Calculated properties

r²SCAN on a learned potential's geometries gives one boron atom introduced into the amorphous WN structure (mean over cells) (remark: a learned potential made the glass; too high, as those sites weren't relaxed in DFT) a median energy of the non-lowest sites above the most stable of 3.05 eV.
r²SCAN on a learned potential's geometries gives one chlorine atom introduced into the amorphous Ta50C25N25 structure (mean over cells) (remark: a learned potential made the glass; too high, as those sites weren't relaxed in DFT) a median energy of the non-lowest sites above the most stable of 4.17 eV.